MgO in Fm-3m, N on O's site next to Na on Mg's site, charge -1, spin 1/2, about C4v symmetry, nucleus: Mg with 5 O at 2.05 to 2.11 Å and 1 N at 2.10 Å, 2.1 Å from the atom with the most spin; DD-PBE0 on HSE06 geometries; ²⁵Mg quadrupolar coupling constant CQ: 1.16 MHz; N↑ − N↓ in the atom's Voronoi cell: 0.052 electrons